We ran r²SCAN+U on Nb9MoO25 [C2] and found that its plasma energy is 0.56 eV, its RMS Fermi velocity is 1.00 ×10⁵ m/s, its ρ0λ product is 208 ×10⁻¹⁶ Ω m², its minimum plasma energy ħω_p is 0.38 eV, its plasma frequency along the direction where it is highest is 0.81 eV and its best-axis ρλ is 119 ×10⁻¹⁶ Ω m².
When GaAu₃Mn [No. 63] is calculated with DFT-r2SCAN, the minimum gold–gallium bond distance d_min is 2.74 Å, the minimum manganese–gold bond distance d_min is 2.76 Å and the shortest Au–Au bond length is 2.79 Å.
When Ag₂ClF [No. 64] is calculated with DFT-r2SCAN, the energy spacing of the two uppermost valence bands is 0.00 eV.
When AuCuO₂ [No. 166] is calculated with DFT-r2SCAN, the atomic volume is 11.7 Å^3/atom.
When MgCu₂GeTe₄ [No. 121] is calculated with r²SCAN+rVV10, the electric field gradient (EFG) Vzz at copper nuclei is -0.41 ×10²¹ V/m², the EFG asymmetry (Cu) is 0.00, the magnitude of the Cu quadrupole coupling constant is 2.16 MHz, the highest zero-field quadrupole resonance frequency of the Cu nuclei is 1.08 MHz, the electric field gradient (EFG) Vzz at magnesium nuclei is 0.35 ×10²¹ V/m² and the EFG asymmetry (Mg) is 0.00.
We ran DFT-r2SCAN on the Mössbauer hyperfine parameters of 119Sn in Sn₁₂LaCa₃ [No. 123] and found that its ⟨δ⟩ relative to CaSnO₃ or SnO₂ is 2.56 mm/s.
We ran DFT-r2SCAN on Pb2MgTeO8 [Cmmm] and found that its energy spacing of the two uppermost valence bands is 0.38 eV.
We ran r²SCAN+rVV10 on Ca₃SrSe₄ [No. 123] and found that its bulk modulus B is 52 GPa.